Relaxed structures from a DFT study of one H2 molecule on free-standing pristine monolayer 1H-MoS2

They can include metastable forms, forms that only their symmetry keeps from distorting, and reference structures, such as a clean host or a free molecule. Many lattices were held, and may come from another functional. Learned potentials proposed many of the starting structures, and made any amorphous part.

A sheet (2 H, 27 Mo and 54 S atoms), relaxed in r2SCAN+rVV10:
83
Lattice="14.2902 8.2505 0 -14.2902 8.2505 0 0 0 17" pbc="T T F"
S -1.589 0.918 5.378
S 1.585 0.918 5.378
S -6.353 3.669 5.377
S -3.178 3.668 5.377
S -0.002 3.667 5.377
S 3.174 3.668 5.377
S 6.349 3.668 5.377
S -11.117 6.419 5.377
S -7.941 6.418 5.377
S -4.765 6.418 5.377
S -1.589 6.419 5.376
S 1.586 6.419 5.376
S 4.761 6.418 5.376
S 7.937 6.418 5.377
S 11.114 6.419 5.377
S -9.529 9.169 5.377
S -6.353 9.169 5.377
S -3.178 9.169 5.377
S -0.002 9.169 5.377
S 3.173 9.169 5.376
S 6.349 9.169 5.376
S 9.525 9.169 5.377
S -4.766 11.919 5.377
S -1.589 11.92 5.377
S 1.586 11.92 5.377
S 4.762 11.919 5.377
S -0.002 14.67 5.377
Mo -3.177 1.835 6.936
Mo -0.002 1.835 6.938
Mo 3.173 1.835 6.936
Mo -7.941 4.585 6.937
Mo -4.765 4.585 6.937
Mo -1.59 4.585 6.936
Mo 1.586 4.585 6.936
Mo 4.761 4.585 6.936
Mo 7.937 4.585 6.937
Mo -12.704 7.335 6.937
Mo -9.529 7.335 6.936
Mo -6.353 7.335 6.936
Mo -3.177 7.335 6.936
Mo -0.002 7.335 6.936
Mo 3.174 7.335 6.936
Mo 6.349 7.335 6.936
Mo 9.525 7.335 6.936
Mo 12.701 7.336 6.937
Mo -7.941 10.085 6.937
Mo -4.765 10.086 6.936
Mo -1.59 10.086 6.936
Mo 1.586 10.086 6.936
Mo 4.761 10.085 6.936
Mo 7.937 10.085 6.936
Mo -3.178 12.836 6.936
Mo -0.002 12.836 6.936
Mo 3.174 12.836 6.936
S -1.59 0.918 8.497
S 1.586 0.917 8.497
S -6.353 3.668 8.496
S -3.177 3.668 8.496
S -0.002 3.67 8.496
S 3.173 3.669 8.496
S 6.349 3.668 8.496
S -11.116 6.418 8.496
S -7.941 6.419 8.496
S -4.765 6.419 8.496
S -1.59 6.418 8.495
S 1.586 6.419 8.495
S 4.761 6.419 8.495
S 7.937 6.419 8.495
S 11.113 6.419 8.496
S -9.529 9.169 8.496
S -6.353 9.169 8.496
S -3.177 9.169 8.496
S -0.002 9.169 8.495
S 3.174 9.169 8.495
S 6.349 9.169 8.495
S 9.525 9.169 8.495
S -4.765 11.919 8.496
S -1.59 11.919 8.495
S 1.586 11.919 8.495
S 4.761 11.918 8.496
S -0.002 14.67 8.497
H 0.385 1.66 11.587
H -0.298 1.95 11.624

A sheet (2 H, 27 Mo and 54 S atoms), relaxed in r2SCAN+rVV10:
83
Lattice="14.2902 8.2505 0 -14.2902 8.2505 0 0 0 17" pbc="T T F"
S -1.587 0.916 5.308
S 1.587 0.916 5.308
S -6.352 3.667 5.306
S -3.176 3.667 5.306
S 0 3.666 5.307
S 3.176 3.667 5.306
S 6.352 3.667 5.306
S -11.115 6.418 5.307
S -7.939 6.417 5.307
S -4.763 6.417 5.306
S -1.588 6.417 5.306
S 1.588 6.417 5.306
S 4.764 6.417 5.307
S 7.94 6.417 5.307
S 11.115 6.417 5.308
S -9.526 9.167 5.307
S -6.351 9.167 5.307
S -3.175 9.167 5.307
S 0 9.167 5.306
S 3.176 9.167 5.306
S 6.351 9.167 5.306
S 9.527 9.167 5.306
S -4.763 11.917 5.307
S -1.588 11.917 5.307
S 1.588 11.917 5.306
S 4.763 11.918 5.306
S 0 14.669 5.308
Mo -3.176 1.834 6.865
Mo 0 1.834 6.867
Mo 3.176 1.834 6.866
Mo -7.939 4.584 6.866
Mo -4.764 4.584 6.865
Mo -1.588 4.583 6.866
Mo 1.589 4.583 6.866
Mo 4.764 4.584 6.866
Mo 7.94 4.584 6.866
Mo -12.702 7.333 6.867
Mo -9.527 7.335 6.866
Mo -6.351 7.334 6.866
Mo -3.175 7.333 6.866
Mo 0 7.333 6.866
Mo 3.176 7.334 6.866
Mo 6.352 7.334 6.866
Mo 9.527 7.334 6.866
Mo 12.702 7.333 6.867
Mo -7.939 10.084 6.866
Mo -4.763 10.084 6.866
Mo -1.587 10.084 6.866
Mo 1.588 10.084 6.866
Mo 4.763 10.084 6.866
Mo 7.939 10.085 6.865
Mo -3.175 12.834 6.866
Mo 0 12.834 6.866
Mo 3.175 12.834 6.866
S -1.588 0.917 8.426
S 1.588 0.917 8.426
S -6.351 3.667 8.425
S -3.176 3.667 8.425
S 0 3.667 8.426
S 3.176 3.667 8.425
S 6.352 3.667 8.426
S -11.115 6.417 8.427
S -7.939 6.417 8.425
S -4.763 6.417 8.425
S -1.588 6.417 8.425
S 1.588 6.417 8.425
S 4.764 6.417 8.425
S 7.939 6.417 8.425
S 11.115 6.417 8.427
S -9.527 9.168 8.426
S -6.351 9.167 8.425
S -3.175 9.167 8.425
S 0 9.167 8.425
S 3.175 9.167 8.425
S 6.352 9.167 8.425
S 9.527 9.168 8.425
S -4.763 11.917 8.426
S -1.587 11.917 8.425
S 1.587 11.917 8.425
S 4.763 11.917 8.425
S 0 14.668 8.427
H -0.289 0.258 11.605
H 0.158 16.172 11.694

A sheet (2 H, 27 Mo and 54 S atoms), relaxed in r2SCAN+rVV10:
83
Lattice="14.2902 8.2505 0 -14.2902 8.2505 0 0 0 17" pbc="T T F"
S -1.595 0.963 6.329
S -6.359 3.683 6.339
S -3.187 3.693 6.331
S 0.007 3.678 6.341
S 6.341 3.666 6.333
S -7.95 6.424 6.347
S -4.768 6.433 6.341
S -1.588 6.432 6.345
S 1.584 6.428 6.345
S 4.754 6.42 6.332
S 7.922 6.418 6.317
S -6.358 9.173 6.341
S 3.168 9.179 6.349
S 6.341 9.179 6.333
S 9.513 9.183 6.32
S -4.765 11.913 6.334
S -3.206 14.644 6.293
S 3.164 3.66 6.351
S -12.703 9.139 6.386
S -9.54 9.169 6.354
S -3.167 9.185 6.354
S -0.004 9.183 6.359
S -1.56 11.938 6.391
S 1.57 11.938 6.397
S 4.751 11.93 6.354
S 0.013 14.646 6.409
S 3.146 14.675 6.394
Mo 12.656 7.338 7.802
Mo 3.175 1.835 7.925
Mo -3.206 1.866 7.888
Mo 0.014 1.858 7.906
Mo -7.942 4.59 7.907
Mo -4.769 4.6 7.9
Mo -1.592 4.593 7.898
Mo 1.585 4.599 7.907
Mo 4.759 4.589 7.896
Mo 7.932 4.587 7.885
Mo -9.521 7.341 7.918
Mo -6.356 7.342 7.902
Mo -3.18 7.345 7.904
Mo -0.001 7.343 7.91
Mo 3.176 7.339 7.901
Mo 6.346 7.338 7.886
Mo 9.512 7.339 7.865
Mo -7.945 10.09 7.902
Mo -4.772 10.089 7.902
Mo -1.585 10.091 7.928
Mo 1.589 10.079 7.923
Mo 4.763 10.089 7.905
Mo 7.932 10.093 7.89
Mo -3.191 12.833 7.901
Mo 3.184 12.832 7.94
Mo 0.02 12.85 8.008
Mo 1.576 15.562 7.999
S 7.938 6.423 9.44
S 11.115 6.427 9.415
S 12.699 9.133 9.36
S 9.51 9.163 9.44
S 1.595 0.945 9.503
S -6.352 3.671 9.458
S -3.184 3.684 9.459
S -0.003 3.689 9.463
S 3.178 3.684 9.466
S 6.35 3.678 9.454
S -11.071 6.415 9.501
S -7.929 6.421 9.47
S -4.768 6.43 9.462
S -1.594 6.423 9.462
S 1.591 6.43 9.467
S 4.768 6.421 9.454
S -9.518 9.178 9.476
S -6.358 9.175 9.462
S -3.187 9.172 9.469
S -0.001 9.163 9.483
S 3.188 9.161 9.47
S 6.353 9.166 9.452
S -4.781 11.924 9.456
S -1.625 11.916 9.498
S 1.619 11.883 9.509
S 4.781 11.911 9.48
S 0.169 14.571 9.772
H 1.124 14.016 10.626
H -1.682 1.104 10.707

A sheet (2 H, 27 Mo and 54 S atoms), relaxed in r2SCAN+rVV10:
83
Lattice="14.2902 8.2505 0 -14.2902 8.2505 0 0 0 17" pbc="T T F"
H -13.884 8.436 5.311
H -0.008 16.077 5.411
S -1.587 0.916 8.569
S 1.588 0.917 8.569
S -6.351 3.667 8.569
S -3.175 3.666 8.569
S 0.001 3.666 8.569
S 3.176 3.666 8.57
S 6.352 3.667 8.569
S -11.115 6.417 8.568
S -7.939 6.417 8.569
S -4.763 6.417 8.569
S -1.587 6.417 8.569
S 1.588 6.417 8.569
S 4.764 6.417 8.57
S 7.94 6.417 8.569
S 11.116 6.417 8.569
S -9.526 9.168 8.57
S -6.351 9.167 8.569
S -3.175 9.167 8.569
S 0 9.167 8.569
S 3.176 9.167 8.569
S 6.352 9.167 8.569
S 9.528 9.167 8.57
S -4.763 11.917 8.569
S -1.587 11.917 8.57
S 1.588 11.917 8.569
S 4.764 11.917 8.569
S 0 14.667 8.57
Mo -3.174 1.833 10.129
Mo 0.001 1.833 10.129
Mo 3.176 1.833 10.129
Mo -7.938 4.583 10.128
Mo -4.763 4.583 10.129
Mo -1.587 4.583 10.128
Mo 1.588 4.583 10.129
Mo 4.764 4.583 10.129
Mo 7.94 4.583 10.129
Mo -12.702 7.334 10.128
Mo -9.526 7.334 10.128
Mo -6.351 7.334 10.128
Mo -3.175 7.334 10.129
Mo 0.001 7.334 10.129
Mo 3.176 7.333 10.129
Mo 6.352 7.334 10.129
Mo 9.527 7.334 10.129
Mo 12.703 7.334 10.129
Mo -7.939 10.084 10.129
Mo -4.763 10.084 10.129
Mo -1.587 10.084 10.129
Mo 1.588 10.084 10.129
Mo 4.764 10.084 10.129
Mo 7.94 10.084 10.129
Mo -3.175 12.834 10.129
Mo 0.001 12.834 10.129
Mo 3.176 12.834 10.128
S -1.586 0.916 11.689
S 1.587 0.916 11.689
S -6.351 3.667 11.688
S -3.175 3.667 11.688
S 0.001 3.667 11.688
S 3.176 3.667 11.688
S 6.352 3.667 11.689
S -11.114 6.417 11.688
S -7.939 6.417 11.688
S -4.763 6.417 11.688
S -1.587 6.417 11.688
S 1.588 6.417 11.688
S 4.764 6.417 11.688
S 7.94 6.417 11.688
S 11.115 6.417 11.688
S -9.526 9.167 11.688
S -6.351 9.167 11.688
S -3.175 9.167 11.688
S 0.001 9.167 11.688
S 3.176 9.167 11.688
S 6.352 9.167 11.688
S 9.528 9.167 11.688
S -4.763 11.917 11.688
S -1.587 11.917 11.688
S 1.589 11.917 11.688
S 4.764 11.917 11.688
S 0.001 14.668 11.688
